First-principles data

HISS run on O dangling bond (backed by three Hf) with F in place of the O near the interface of amorphous HfO2 on monolayer MoS2, 1.5 Å into the amorphous HfO2 from interface 2 (remark: one site in one model; shallow levels aren't counted) finished: stable charge across the gap of monolayer MoS2 = 0.00 e
HSE06+D3(BJ) run on an O dangling bond (backed by one Si) with Cl in place of the O near the interface of amorphous SiO2 on monolayer MoS2, 0.5 Å into the amorphous SiO2 from interface 1 (remark: one site in one model; shallow levels aren't counted) finished: stable charge across the gap of monolayer MoS2 = 0.00 e